DFT results

MoOCl4 on partially silylated alpha-cristobalite SiO2(101) with 2.4 OSiMe3 and 2.4 OH per nm², coverage 0.61 per nm², intact / r2SCAN+rVV10 (remark: one of several forms of this termination) / net charge of the adsorbed species by Bader partitioning -0.02 e / shift in the local vacuum level above the surface upon adsorption 0.18 eV
a 6-atom Bi cluster on Si(111), with one H on each top Si atom, lowest form found, unreacted with the surface / HSE06+D3(BJ)//r2SCAN+rVV10 (remark: the same calculation in r2SCAN+rVV10 missed its lab check) / energy released per atom on forming the adsorbed cluster from free gas-phase atoms (positive if exothermic) 2.24 eV / reaction energy for dissociation into adsorbed fragments of 4 and 2 atoms 1.63 eV
gas-phase reaction Rh(CO)3 → Rh(CO)2 + CO / a collision-limit estimate on ωB97M(2)//PBE0-D3(BJ) (remark: not checked against measurements) / common logarithm of an upper bound on the high-pressure-limit rate constant in s⁻¹ at 200 °C 2.1 / common logarithm of an upper bound on the high-pressure-limit rate constant in s⁻¹ at 300 °C 4.8 / common logarithm of an upper bound on the high-pressure-limit rate constant in s⁻¹ at 400 °C 6.7
C6H6* + O* → cyclo[CCHCHCHCHCH]* + OH* on the Ru(10-15) surface / harmonic transition-state theory on r2SCAN+rVV10//rev-vdW-DF2 (remark: the same calculation in rev-vdW-DF2 missed its lab check on barriers) / log10 of the forward rate coefficient in s⁻¹ per surface site at 200 °C, for unit coverages of the reactants -1.2 / log10 of the forward rate coefficient in s⁻¹ per surface site at 300 °C, for unit coverages of the reactants 1.2 / log10 of the forward rate coefficient in s⁻¹ per surface site at 400 °C, for unit coverages of the reactants 2.9 / log10 of the reverse reaction rate per site in s⁻¹ at unit coverages and 300 °C 1.3
amorphous HfO2 with 6.7 OH per nm², full inhibitor layer of 1,3-dimethylimidazol-2-ylidene (bound by IMe + H* → C5H9N2*), 1.19 nm² cell, 0.8 molecules per nm² / r2SCAN+rVV10 (remark: one more molecule would fit; one patch of a glass that a learned potential made) / mean net Bader charge of the largest adsorbed fragment per molecule 0.87 e / change in the cell's dipole moment from the uninhibited surface (positive if its positive end points outward) 0.61 e Å
copper in Fm-3m, in hydrostatic tension / r2SCAN meta-GGA / triaxial modulus 3B (three times the bulk modulus) 489 GPa
clean (100) surface of TiN, reaction [C5H4N]* + MoO2Cl2 → Cl* + [C5H4N]MoO2Cl* at a full inhibitor layer of pyridine (bound by pyridine → C5H4N* + ½ H2; 4.5 per nm²), less one molecule per cell,, 1.78 nm² cell / rev-vdW-DF2//r2SCAN+rVV10 (remark: not checked against measurements; in the adsorbed product the ligand only bridges to the surface) / ΔE, separated reactants → adsorbed products -0.54 eV
the reaction SiCl3N(CH3)2* → N(CH3)2* + SiCl3* on Si-terminated TaSi2(10-12) / r2SCAN+rVV10//rev-vdW-DF2 (remark: the same calculation in rev-vdW-DF2 missed its lab check) / energy barrier for the surface reaction from the adsorbed initial state 1.41 eV / E_TS relative to the gas-phase reactant 0.65 eV
bare Mo(110), reaction GaMe3 → GaMe2* + Me* (GaMe3 = trimethylgallium) at a full inhibitor layer of aniline (bound by aniline → C6H6N* + ½ H2; 2.6 per nm²), 1.54 nm² cell, gas at 10 Pa / transition-state theory on r2SCAN+rVV10 (remark: not checked against measurements; an unconfirmed saddle; the inhibitors move aside, over an unknown barrier; with estimated vibrations) / base-10 logarithm of the Arrhenius A factor for reaction from the adsorbed precursor state in s⁻¹ at 250 °C 10.9 / lg(k/s⁻¹) for the reaction starting from the adsorbed state, 250 °C -9.3
a Si vacancy near the interface of SiO2 on Si(001) under 1.5% biaxial tension, 2.1 Å into the Si from interface 1, at a site bonded to 4 Si / r2SCAN meta-GGA (remark: one site in one model; one charge is only metastable; the defect moves or rebonds away from this site; includes a wider rearrangement of the stack; the same calculation in HSE06 missed its lab check) / ε(+2/+1) − E_VBM, Si -0.09 eV / ε(+2/0) − E_VBM, Si -0.12 eV / ε(+1/0) − E_VBM, Si -0.15 eV
first transition state in the aqueous cleavage of the Si-O bond of Si(OSi(OH)3)(OH)2-OSi(OH)3 (a cluster model of SiO2) by HF with H3O⁺, 3 further explicit waters, etchant at 1 mol/L, its parts already together, associative path; at this point: Si-F forms and H transfer / ωB97M-V/SMD//B3LYP-D4 / Wiberg index of the scissile Si–O bond to the leaving group 0.69 / partial charge on the central Si from IAO population analysis 1.93 e / IAO-derived partial atomic charge on the O being displaced -1.01 e / Wiberg index for the partially formed Si-F bond 0.25
low-density amorphous InGaZnO4 (4.75 g/cm³), O atom (bonded to 1 In, 1 Ga and 1 Zn; 3.22 Å from the defect) at an O vacancy holding one H (charge -1; as H on metal; the missing O was bonded to 1 In and 2 Ga; nearest metals Ga at 1.6 Å, Ga at 1.8 Å, In at 2.3 Å, Zn at 3.2 Å and Zn at 3.2 Å) / r2SCAN meta-GGA (remark: not checked against measurements; a learned potential made the glass; metals trap two of the electrons, and in HSE06 such forms are almost never as stable as charge +1; without the cell's charged background, about 0.2 eV higher per unit of positive charge; with the core hole its sign may differ) / O 1s binding energy shift in the initial-state approximation, relative to the O mean in the pristine film 0.26 eV / initial-state O 1s core-level shift (CLS) from the same atom's binding energy in the pristine structure -0.17 eV
amorphous Ga-Zn-O with Ga:Zn = 2:1, Ga atom (with a share of the trapped electrons; neighbours O at 1.88, 1.90 and 1.99 Å; nearest metal Ga at 2.40 Å; 3.27 Å from the defect) at an O vacancy holding one H (charge -1; as H on metal; the missing O was bonded to 3 Ga; nearest metals Ga at 1.9 Å, Ga at 1.9 Å, Ga at 2.3 Å, Zn at 3.2 Å and Ga at 3.3 Å) / LAK ΔSCF on r2SCAN geometries (remark: not checked against measurements; a learned potential made the glass; metals trap two of the electrons, and in HSE06 such forms are almost never as stable as charge +1; without the cell's charged background, about 0.2 eV higher per unit of positive charge) / Ga 2p XPS binding energy shift vs. the mean over Ga atoms in the defect-free film -0.61 eV
4H-silicon carbide in P6_3mc, pair made of N on the C site and As on the Si site, 4H polytype, charge +1, spin 1/2, on the hexagonal site of C and the quasi-cubic site of Si, about Cs symmetry, nucleus: C with 4 Si at 1.86 to 1.90 Å, 4.67 Å from the atom with the most spin, mean of 2 alike / PBEsol on HSE06 geometries / A_iso(¹³C) 15.9 MHz / ¹³C anisotropic hyperfine parameter b (A∥ = a + 2b) 1.10 MHz / spin-up minus spin-down electron count in the atom's Voronoi cell 0.014 electrons
gas-phase dissociative ionization e⁻ + TeMe(NCO) → Te(NCO) + CH3⁺ + 2 e⁻ / PBE0-D3(BJ)//ωB97X-D3(BJ) (remark: not checked against measurements) / thermodynamic threshold energy at 0 K 12.22 eV
gas-phase ion-pair formation e⁻ + BMe2(PH3) → BMe2⁻ + PH3⁺ + e⁻ / B2GP-PLYP-D3(BJ)//ωB97X-D3(BJ) (remark: not checked against measurements) / thermodynamic threshold energy at 0 K 10.62 eV
amorphous Al2O3 with 7.2 OH per 100 Å² of surface, reaction SiMe3(OMe) → SiMe3* + OMe* (SiMe3(OMe) = methoxytrimethylsilane), 1.11 nm² cell, gas at 10 Pa / transition-state theory on optB88-vdW//r2SCAN+rVV10 (remark: r2SCAN+rVV10 missed its lab check on sticking probabilities; one patch of a glass that a learned potential made; the slab has a lower form; with estimated vibrations) / lg(k/s⁻¹) for the reaction starting from the adsorbed state, 250 °C 1.8
amorphous Si40O70 cell representing SiOₓ at x = 1.75, reaction Si-O + HF → Si-F + H-O of one molecule with one Si-O bond, at one 1.63 Å bond picked as typical, with the attacked Si bonded to 3 O and 1 Si, and the leaving O to 2 Si at an angle of 147° to the bond, in the product / r2SCAN+rVV10 (remark: the glass is a bond-switching model; the attacked bond doesn't fully break) / Bader charge on Si at the site of attack 2.62 e / partial charge (Bader) on the leaving O -1.54 e / QTAIM charge of the molecule's F atom -0.87 e / Bader charge of the transferred hydrogen 0.69 e
the gas-phase reaction PF5 → PF4 + F / PBE0-D3(BJ) / bond dissociation enthalpy, ΔH_298 521.6 kJ mol⁻¹ / ΔS(298 K, 1 bar) for the reaction 159 J/(mol K)
monoclinic zirconium dioxide, C at an interstitial site, charge -1, spin 1/2, about C1 symmetry, nucleus: O with 3 Zr at 2.06 to 2.10 Å, 3.58 Å from the atom with the most spin / PBEsol on HSE06 geometries (remark: this charge is never the stable one) / isotropic ¹⁷O HFCC -3.91 MHz / ¹⁷O anisotropic HFCC A_aniso (A∥ = A_iso + 2A_aniso) -3.52 MHz / nuclear quadrupole coupling constant of ¹⁷O -0.84 MHz / spin-up minus spin-down electron count in the atom's Voronoi cell 0.024 electrons
acid hydrolysis of the Ge–O bond in the GeO2 cluster model GeCl3-OGeH3 by aqueous H3O⁺, 3 further explicit waters, etchant at 1 mol/L, associative path / ωB97M-V/SMD//B3LYP-D4 (remark: this method missed its lab check; the change with temperature is unreliable) / overall free-energy barrier ΔG‡ (80 °C, largest climb from the reactants or any earlier minimum) 78.8 kJ mol⁻¹ / log10(k_Eyring/s⁻¹) per bond at 80 °C with 1 mol/L etchant 1.2 / overall free-energy barrier ΔG‡ (160 °C, largest climb from the reactants or any earlier minimum) 96.3 kJ mol⁻¹ / log10(k_Eyring/s⁻¹) per bond at 160 °C with 1 mol/L etchant 1.3
MeCHO adsorbed on Si0.5Ge0.5(100)-(2×1), with one H on each dimer atom, coverage 0.82 per nm², reacted: C2H5O (with H from the surface, on Si) / rev-vdW-DF2//r2SCAN+rVV10 (remark: not checked against measurements; one random arrangement of the alloy; other products may be lower) / energy change on reactive adsorption of the gas-phase molecule (negative if exothermic) -1.71 eV
interstitial C at the interfaces of SiO2 with both polar surfaces of 4H-SiC, 0.9 Å into the amorphous SiO2 from interface 1, the Si face, (0001), of 4H-SiC against SiO2, bonded to 1 C + 1 O + 1 Si at charge +2, bonded to 1 C + 2 Si at charge -2 / HSE06 hybrid DFT (remark: one site in one model; the defect moves or rebonds away from this site) / total spin magnetisation in charge state 0 0.00 μB / shortest bond distance from the C atom, to a neighboring C, charge state 0 1.231 angstrom / IAO charge on the carbon atom (q = 0) -0.35 e
Br atom transfer from adsorbed SiBr2 to the Si-terminated (112) surface of tetragonal MoSi2, leaving SiBr* / harmonic transition-state theory on optB88-vdW//rev-vdW-DF2 (remark: the same calculation in rev-vdW-DF2 missed its lab check on barriers) / base-10 logarithm of the forward reaction rate constant in s⁻¹ at 200 °C 10.4 / base-10 logarithm of the forward reaction rate constant in s⁻¹ at 300 °C 10.7 / base-10 logarithm of the forward reaction rate constant in s⁻¹ at 400 °C 11.0 / base-10 logarithm of the reactive sticking coefficient at 300 °C 0.0
in-layer O interstitial in free-standing BiOCl monolayer / HSE06 hybrid DFT (remark: the same atoms are lower as another defect; such sites, shapes and spins missed their lab check) / net spin polarization N_↑ − N_↓ in the +2 charge state 0.0 μB / net spin polarization N_↑ − N_↓ in the +1 charge state 1 μB / net spin polarization N_↑ − N_↓ in the 0 charge state 0.0 μB / net spin polarization N_↑ − N_↓ in the -1 charge state 1 μB
aqueous half-reaction [CeF5(H2O)2]⁻ + e⁻ ⇌ [CeF5]²⁻ + 2 H2O / PBE0-D3(BJ)/SMD//B3LYP-D4 with no outer waters and a literature proton hydration energy (remark: the same calculation in ωB97M-V/SMD missed its lab check; the method's mean absolute error on like measurements is 0.38 V) / standard potential E° vs. SHE 0.20 V
rhodium aluminide in Pm-3m, N hopping between interstitial positions / RPBE + harmonic transition-state theory on rescaled r2SCAN geometries and vibrations (remark: not checked against measurements; most of the impurity would be trapped at vacancies, so a measured diffusivity would be lower) / log10 diffusivity (m²/s, T = 100 °C) -8.5 / log10 diffusivity (m²/s, T = 400 °C) -7.8 / log10 diffusivity (m²/s, T = 800 °C) -7.5 / Arrhenius activation energy E_a of diffusion at 400 °C 0.11 eV / log10 D_0 (D_0 in m²/s, T = 400 °C) -7.0
polar Pca2₁ phase of Hf0.5Zr0.5O2 with 6.25 cat.% Ti, (001) film at +3% biaxial strain, one quasi-random Hf15Zr15Ti2O64 cell, single domain, axis 1 the long one and 3 along the polarization as counted from fluorite / r2SCAN+rVV10 / clamped-ion e33 0.54 C m⁻² / ionic contribution to the piezoelectric coefficient e33 -3.26 C m⁻² / clamped-ion elastic modulus C33 412 GPa
GaN(0001) (0.75 ML OH and 0.25 ML H2O filling the Ga top sites) + 7.6 HCl adsorbed per nm², 1.05 nm² cell / HSE06//r2SCAN+rVV10 (remark: a rebuilt layer, which a real surface needn't reach; the polar slab has an unscreened field; the starting surface has a lower form) / surface-modification-induced change in vacuum level relative to the electrostatic potential at the slab center 1.39 eV
wurtzite-structure ZnO containing 8.33 at.% sodium and 8.33 at.% indium relative to total cations, stress-free, one quasi-random Zn40Na4In4O48 cell, single domain / r2SCAN meta-GGA (remark: not checked against measurements) / C11 186 GPa / C12 115 GPa / C13 101 GPa / C33 174 GPa / C44 35 GPa
zinc blende Al0.75Sc0.25N with La on 2.08% of the cation sites, stress-free, one quasi-random Al35Sc12LaN48 cell / HSE06 on r2SCAN+rVV10 geometries (remark: this method missed its lab check) / calculated bandgap (counting any defect levels) 3.66 eV
S-site F in free-standing 2H-MoS2 single layer / dielectric-dependent range-separated hybrid r2SCAN / highest accessible stable charge state q 1 e / minimum stable defect charge q_min -1 e